| compound | case | method | remark | result |
|---|---|---|---|---|
| a-SiO$_2$ surface, OH coverage 4.1 nm⁻² | etch step (*O)2SiF2 + HCl(g) → (*O)SiClF2 + *OH (HCl breaking the Si-O back bond; once the site has reacted with 1 HF), Si site with initial d(Si–F) = 1.57, 1.57 Å and d(Si–O) = 1.61, 1.61 Å, 1.45 nm² supercell | RPBE//r2SCAN+rVV10 | not checked against measurements; one patch of a glass that a learned potential made; one site of one small amorphous model; the surface is metastable, as it has a lower form | adsorption energy of the reactant in the initial state, negative when bound -0.10 eV; ΔE$_{rxn}$ (separated reactants → product) 0.05 eV; ΔE (separated reactants → product, best site) -0.13 eV |
| Si(100)-(2×1):F with one F per dimer atom | etch step (*Si)2(*SiF)SiF + H2O(g) → (*Si)2SiF(OH) + *SiHF (H2O breaking the Si-Si dimer bond), simulation cell of 1.18 nm² | HSE06-D3(BJ)//r2SCAN+rVV10 with a ωB97M-V cluster correction | not checked against measurements | energy of adsorption before reaction (negative = favourable) -0.47 eV; ΔE (separated reactants → product) -1.34 eV |
| hydroxylated m-HfO$_2$($\bar{1}$11) (2.3 terminal OH nm⁻², 2.3 bridging OH nm⁻²) | reaction O-H* + HfBr4 → O-HfBr3* + HBr (first ligand exchange), A = 1.31 nm² per surface cell | HSE06-D3(BJ)//r2SCAN+rVV10 | not checked against measurements | ΔE$_{ads}$ before reaction (negative if bound) -3.19 eV |
| Ge(100)-(2×1), with one H on each dimer atom | reaction Ge-H* + Sn(NMe2)4 → Ge-Sn(NMe2)3* + HNMe2 (ligand exchange on a hydrogen-ended surface), 1.28 nm² cell | RPBE//r2SCAN+rVV10 | not checked against measurements | ΔE$_{ads}$ before reaction (negative if bound) 0.68 eV; net reaction energy including product desorption, from separated reactants to separated products -0.54 eV; energy of the adsorbed products relative to the separated reactants, before desorption 0.25 eV; E$_{des}$ (product) -0.79 eV |
| β-Si$_3$N$_4$(0001) slab capped with 6.0 NH$_2$/nm² and 6.0 NH/nm² | etch step (*N)2SiF2 + COF2(g) → (*N)SiF3 + *N(COF) (COF2 breaking the Si-N back bond; once the site has reacted with 1 HF; the site also has a dative bond to *NH2), simulation cell of 1.50 nm² | HSE06-D3(BJ)//r2SCAN+rVV10 | not checked against measurements | energy of adsorption before reaction (negative = favourable) -0.40 eV; ΔE (separated reactants → product) 0.14 eV |
| clean Si(001)-2×1 | reaction Si2H6(g) → Si2H5* + H* (dissociative adsorption) at neighbouring atoms of two dimers in one row (bare Ge and bare Ge), 2.36 nm² cell | rev-vdW-DF2//r2SCAN+rVV10 | not checked against measurements | ΔE$_{ads}$ before reaction (negative if bound) -0.58 eV |
| otherwise hydrogen-terminated 4H-SiC(000$\bar{1}$) surface with steps one bilayer high | reaction CH3Cl(g) → CH3* + Cl* (dissociative adsorption; CH3 goes to the Si atom and Cl to the C atom) at an atom of a step's edge and the lower terrace's nearest (bare Si and bare C), A = 2.62 nm² per surface cell | rev-vdW-DF2//r2SCAN+rVV10 | not checked against measurements | ΔE$_{ads}$ before reaction (negative if bound) -0.76 eV; reaction energy ΔE, separated reactants → product -2.54 eV; ΔE$_{rxn}$ from the separated reactants to the product, at the most favourable site found -3.64 eV |